According to rev-vdW-DF2, the band of the bend of OH bonded to Ir and Si (one mode per cell) at the reacting site after the step O-H* + Ir(EtCp)(cod) → O-Ir(cod)* + EtCpH (cod = 1,5-cyclooctadiene) on Q³ α-cristobalite SiO₂(101) surface (4.9 SiOH nm⁻²) (supercell cross-section 1.6 nm²) (remark: such values missed their lab check in r2SCAN+rVV10; the product may have lower forms) has a ν̃_harm of 1032 cm^-1.